Computed values

## proton-transfer transition state of the gas-phase ligand exchange TaBr5 + (CH3)3CNH2 → Ta((CH3)3CNH)Br4 + HBr, singlet path
ωB97X-D3(BJ) results
breaking Ta–Br bond length: 2.96 Å
breaking-bond Ta-Br MBO: 0.42
breaking H–N bond length: 1.70 Å
breaking-bond H-N MBO: 0.12
Ta···N separation in the nascent bond: 2.03 Å
Mayer bond order of the forming Ta-N bond: 1.03